Task: estimate the r²SCAN result for tetragonal TiCo₄BeGa₂ (P4/mmm).
Answer: highest magnetic moment on any atom 0.86 μ_B, saturation magnetization 0.00 T, unsigned degree of spin polarisation at EF 0.00 % and energy of the lowest non-ferromagnetic order relative to the ferromagnetic state -37 meV per magnetic atom